Simulation summary

Ta2RuNiSn2 (I-42d) by HSE06 -> theoretical band gap 0.66 eV
tetragonal HgZn$_{2}$SSe$_{2}$ (I$\bar{4}$m2), neutral selenium on the sulfur site, supercell of 30 atoms by r2SCAN -> average outward displacement of the defect's nearest neighbors 0.092 Å, largest displacement of a host atom 0.092 Å